{"compound": "acid dissociation [Mo(OH)2(H2O)4]⁺ ⇌ [Mo(OH)3(H2O)3] + H⁺ in water", "method": "ωB97M-V/SMD//B3LYP-D4 with 12 explicit outer waters", "remark": "this method missed its lab check; the method's mean absolute error on like measurements is 1.6 log units", "pKa value at 25 °C": 8.5, "ΔG°_rxn(25 °C) [kJ mol⁻¹]": 48.4}
{"compound": "[Co(H2PO4)(H2O)5]²⁺(aq) ⇌ [Co(HPO4)(H2O)5]⁺(aq) + H⁺(aq)", "system": "ligand, in any protonation state: phosphate", "method": "LC-ωPBE-D3(BJ)/SMD//B3LYP-D4 with no outer waters and a literature proton hydration energy", "remark": "the same calculation in ωB97M-V/SMD missed its lab check; the method's mean absolute error on like measurements is 4.1 log units", "pKa value at 25 °C": -1.1}